## triclinic NbSe2Cl2 (P-1), two-dimensional crystal, 1 monolayer
r²SCAN+D3(BJ) results
ionization potential: 5.51 eV

## Mg3Ni2In2 (R-3m), neutral Ni-on-Mg antisite (14-fold site), 28-atom cell, from the pure elements
optPBE-vdW results
formation energy: 0.24 eV

## triclinic Sc5GeSe5 (P-1), neutral missing Se atom (site 1 of 3), periodic cell with 33 atoms
HSEsol results
density of states within about 0.4 eV of the Fermi level: 0.319 states/eV per atom

## trigonal In3Pt2(10-10) surface (P-3m1), film 3.9 angstroms in thickness
LDA results
density of states within about 0.2 eV of the Fermi level: 0.693 states/eV per atom

## cubic AlCr4W (F-43m), Sb-for-Cr substitution, 1/16 substitution
vdW-DF-C09 results
remark: doubtful: it includes the strain energy of another functional's geometry
substitution energy: 2.26 eV

## monoclinic W5Ta(100) surface (C2/m), film 4.8 angstroms in thickness
BEEF-vdW results
density of states within about 0.2 eV of the Fermi level: 1.435 states/eV per atom

## HfCo2B2 (I4/mmm), (100) surface, 3.4 Å film
SevenNet-0 (machine-learned potential) results
surface energy: 2.48 J/m²

## tetragonal NiBaSi(100) surface (P4/nmm), film 10.0 angstroms in thickness
r²SCAN results
density of states within about 0.2 eV of the Fermi level: 0.764 states/eV per atom

## RhAuGa3 (C2/m)
HISS results
theoretical band gap: 0.00 eV

## Ga3P2As (C2/m), neutral P vacancy (next to 1 As and 3 Ga), 36-atom cell
r²SCAN results
mean outward shift of the defect site's first shell of neighbours: -0.159 Å
largest shift of a host atom: 0.498 Å

## hexagonal TlBr(10-10) surface (P6_3/mmc), film 11.6 angstroms in thickness
PBEsol results
surface energy: 0.12 J/m²

## rhombohedral Al4GaAsSb4(11-20) surface (R3m), film 6.4 angstroms in thickness
vdW-DF-cx results
theoretical smallest direct gap: 0.259 eV

## FrK2Au3Bi2 (R-3m)
PBEsol results
formation energy: -0.33 eV per atom

## tetragonal ZnPt2ScLa(100) surface (I-4m2), film 4.1 angstroms in thickness
r²SCAN results
mean distance to the nearest neighbour: 2.617 Å
distance between the film's outermost nuclei: 2.439 Å
shortest distance between two atoms: 2.516 Å

## tetragonal Ga3AlPt4Ti4Li4 (I4mm)
PBEsol results
formation energy: -0.53 eV per atom

## tetragonal Ni9FeZr2 (P4/mmm), neutral missing Fe atom, relative to the pure elements, supercell of 48 atoms
PBEsol results
formation energy: 1.87 eV